Calculated properties

| Compound | Case | Theory | Remark | Initial state (IS) energy with the zero set at the noninteracting neutral dangling bond, gas-phase H<sub>2</sub> and Si<sub>0.75</sub>Ge<sub>0.25</sub> valence-band-edge hole [eV] | Energy of the transition structure minus the summed energies of a lone neutral dangling bond, a gas-phase H<sub>2</sub> molecule and a hole at the Si<sub>0.75</sub>Ge<sub>0.25</sub> VB maximum [eV] | E<sub>final</sub> − [E(isolated DB⁰) + E(H<sub>2</sub>, gas) + E(h⁺ at Si<sub>0.75</sub>Ge<sub>0.25</sub> VBM)] [eV] |
|---|---|---|---|---|---|---|
| •Si≡SiO2 dangling-bond center close to the interface between SiO<sub>2</sub> and (110)-oriented Si<sub>0.75</sub>Ge<sub>0.25</sub> biaxially strained to Si | 1.4 Å into the amorphous SiO2 from interface 1, total charge +1, reaction: Si-H + H on an anion → bare Si + H2 | r2SCAN | one path at one site in one model; the same calculation in HSE06 missed its lab check | -0.14 | 0.19 | -0.12 |